Calculated properties

## gas-phase dissociation NbO(OMe)3 → Nb(OMe)3 + O
r2SCAN-D4//ωB97X-D3(BJ) results
remark: not checked against measurements
D_0: 8.02 eV

## reaction TaO$_2$I(g) → TaOI(g) + O(g)
B2GP-PLYP-D3(BJ)//ωB97X-D3(BJ) results
remark: not checked against measurements; a ground state's spin is unsure
D_0: 7.15 eV

## gas-phase dissociation Si(NsBu2) → Si + NsBu2
PBE0-D3(BJ)//ωB97X-D3(BJ) results
remark: not checked against measurements
D_0: 3.76 eV

## gas-phase dissociation Te(NH2)(NEtMe) → Te(NH2) + NEtMe
B2GP-PLYP-D3(BJ)//ωB97X-D3(BJ) results
remark: not checked against measurements
D_0: 1.85 eV

## reaction TeH(NCO)(g) → Te(NCO)(g) + H(g)
CCSD(T)//ωB97X-D3(BJ) results
remark: not checked against measurements
D_0: 2.59 eV

## reaction W(O)H(g) → WO(g) + H(g)
ωB97M-V//ωB97X-D3(BJ) results
remark: not checked against measurements; a ground state's spin is unsure
D_0: 2.67 eV

## Se(OH)(g) dissociating to Se(g) and OH(g)
PBE0-D3(BJ)//ωB97X-D3(BJ) results
remark: not checked against measurements
D_0: 2.82 eV

## reaction SnH$_3$(CF$_3$)(g) → SnH$_2$(CF$_3$)(g) + H(g)
r2SCAN-D4//ωB97X-D3(BJ) results
remark: not checked against measurements
D_0: 3.10 eV

## gas-phase dissociation Rh(NMe2)3 → Rh(NMe2)2 + NMe2
r2SCAN-D4//ωB97X-D3(BJ) results
remark: not checked against measurements
D_0: 2.55 eV

## fragmentation of InO into indium and oxygen atoms in the vapor phase
B2GP-PLYP-D3(BJ)//ωB97X-D3(BJ) results
remark: not checked against measurements
D_0: 3.29 eV

## the gas-phase dissociation IrH(PF3)2 → IrH(PF3) + PF3
r2SCAN-D4//ωB97X-D3(BJ) results
remark: not checked against measurements
D_0: 2.15 eV

## reaction CoH(CO)(g) → Co(CO)(g) + H(g)
r2SCAN-D4//ωB97X-D3(BJ) results
remark: not checked against measurements
D_0: 2.97 eV

## gas-phase dissociation AlMe2(SiMe3) → AlMe2 + SiMe3
PBE0-D3(BJ)//ωB97X-D3(BJ) results
remark: not checked against measurements
D_0: 2.82 eV

## the gas-phase dissociation NHSiMe3 → (CH3)3SiN + H, parent molecule: trimethylsilylaminyl radical
r2SCAN-D4//ωB97X-D3(BJ) results
remark: not checked against measurements
D_0: 4.06 eV

## gas-phase dissociation MgCp(SMe) → MgCp + SMe
PBE0-D3(BJ)//ωB97X-D3(BJ) results
remark: not checked against measurements
D_0: 3.14 eV

## Cr(CO)$_6$ → Cr(CO)$_5$ + CO (gas phase)
PBE0-D3(BJ)//ωB97X-D3(BJ) results
remark: not checked against measurements
D_0: 1.88 eV